Ag4CaSb2 in R-3m
functional: DFT-PBEsol
DOS within ~0.2 eV of E$_F$: 0.172 states/eV per atom
Hill-averaged shear modulus G$_H$: 16.65 GPa
modulus of elasticity (Hill average): 46.01 GPa
elastic modulus C$_{11}$: 130.6 GPa
elastic modulus C$_{12}$: 61.43 GPa
elastic modulus C$_{13}$: 36.50 GPa

BaPdO$_3$ in C2/m
functional: OFR2
remark: doubtful
reciprocal of the direction-averaged inverse hole effective mass: 2.347 mₑ

NaAgAl2S4 in I-4
functional: DFT (LDA)
average volume per atom: 21.0 A^3/atom

Si$_3$C in R3m, 5 GPa
functional: DFT-r2SCAN
remark: doubtful: the k-mesh, or the interpolation on it, may be too coarse
lattice parameter along the a axis: 3.333 Å
lattice parameter c: 17.54 Å
crystal density: 2.841 g/cm3
(V − V$_0$)/V$_0$: -4.382 %

Nb$_2$NiAl$_3$ in R$\bar{3}$m
functional: DFT-r2SCAN
DOS within ~0.4 eV of E$_F$: 0.568 states/eV per atom
maximum zone-centre phonon frequency ω$_{max}$ of the modelled cell: 541.1 cm-1

BaCa$_8$P$_6$ in R$\bar{3}$
functional: DFT-HSE06
calculated energy gap: 2.14 eV

IrPd$_3$Al$_4$ in P4/mmm
functional: DFT-PBEsol
average volume per atom: 13.9 A^3/atom

anti-La2O3-type Mg$_3$Sb$_2$
functional: DFT-PBEsol
remark: without LO-TO splitting
highest phonon wavenumber at q = 0 (without LO–TO splitting): 246 cm-1

PbSn$_4$SeTe$_4$ in I4mm
functional: DFT-PBEsol
lowest q = 0 optical phonon frequency ν$_{opt}$ (minus sign if imaginary): -55.51 cm-1

Mo$_4$Se$_3$ in R$\bar{3}$m
functional: optB86b-vdW
remark: doubtful: it includes the strain energy of another functional's geometry
ΔH$_f$: 0.08 eV/atom

BaIr2Cu in R3m
functional: DFT-r2SCAN
average volume per atom: 22.7 A^3/atom

Rb$_2$SBr$_4$ in I4/mmm
functional: DFT-HSE06
remark: doubtful
reciprocal of the direction-averaged inverse hole effective mass: 6.826 mₑ

germanium disulfide (GeS$_2$) in I$\bar{4}$2d, 6 GPa
functional: DFT-PBEsol
remark: without LO-TO splitting
highest phonon wavenumber at q = 0 (without LO–TO splitting): 413 cm-1

Hf$_2$VMo$_2$ in R$\bar{3}$m, +3.6% [11$\bar{2}$0] uniaxial strain
functional: DFT-HSE06
lowest q = 0 optical phonon frequency ν$_{opt}$ (minus sign if imaginary): 114.7 cm-1

PtNi$_2$Al in I$\bar{4}$m2
functional: AM05
DOS within ~0.2 eV of E$_F$: 1.214 states/eV per atom
⟨v$_F$⟩: 2.127 10⁵ m/s
spin polarization ratio near the Fermi energy: -16.07 %
maximum atom-resolved spin moment: 0.114 μB

SnS2 in R-3m
functional: r²SCAN+rVV10
crystal density: 4.343 g/cm3
nearest-neighbor distance averaged over all atoms: 2.571 Å
lattice parameter along the a axis: 3.662 Å
lattice parameter c: 18.06 Å
⟨d⟩ from the Sn site to its 6 NNs: 2.571 Å
expt.: SnS2 (P-3m1): density = 4.5 g/cm³ (288 to 298 K)

ZnRuAs in P4/nmm
functional: DFT-HSE06
average volume per atom: 15.8 A^3/atom

ordered Hf$_{0.5}$Zr$_{2.5}$Rh$_2$Cu in I4mm, (110) biaxial strain, ε = +1.5%
functional: DFT-HSE06
average volume per atom: 17.5 A^3/atom

triclinic Ag2Cd2In2TeSe5 in P1
functional: DFT-PBEsol
ΔH$_f$: -0.39 eV/atom

ZrPt2Ge3 in Pm
functional: PET-OMat-S (machine-learned potential)
remark: doubtful: it relaxed to a cell whose proportions differ from the given one's by over 8%
lowest q = 0 optical phonon frequency ν$_{opt}$ (minus sign if imaginary): 58.53 cm-1

CaCuAl in I4/mmm
functional: AM05
remark: doubtful: it includes the strain energy of another functional's geometry
total energy with respect to the P$\bar{6}$2m structure: 8.26 meV per atom

NiCuSn in I4/mmm, with the lattice vectors of AgCuSn
functional: DFT-r2SCAN
calculated energy gap: 0.00 eV

ordered Ga$_{0.8}$Al$_{0.2}$P$_{0.8}$As$_{0.2}$ in Imm2, (010) biaxial strain, ε = +0.8%
functional: DFT-PBEsol
remark: doubtful
average ε$_∞$: 10.70
zero-frequency electronic refractive index (directional average): 3.272

ordered AuBr$_{0.25}$Cl$_{0.75}$ in Amm2
functional: M05-2X
calculated energy gap: 4.73 eV